DFT results

| formula | symmetry | functional | result |
|---|---|---|---|
| Na3Pu2Cl8 | C2/m | DFT-HSE06 | computed band gap 0.53 eV |
| TiTaVIr | F-43m | DFT-r2SCAN | nearest neighbours (Ta–V) 2.71 Å; nearest neighbours (Ti–Ir) 2.71 Å; nearest neighbours (Ti–V) 2.71 Å |
| Na2FeGeCl6 | P1 | r2SCAN+U | electron density of states mass 6.4 m_e; effective density of conduction states at 300 K 4.1e+20 per cm³; distance to the next conduction band of its spin 0.03 eV; hole mass 5.5 m_e; hole density of states mass 5.8 m_e; effective density of valence states at 300 K 3.5e+20 per cm³ |
| gibbsite Al(OH)3 | P2_1/c | r2SCAN+rVV10 | electron mass within layers 0.47 m_e; electron density of states mass 0.46 m_e; effective density of conduction states at 300 K 7.9e+18 per cm³; distance to the next conduction band 1.60 eV; hole mass 12 m_e; hole mass within layers 12 m_e |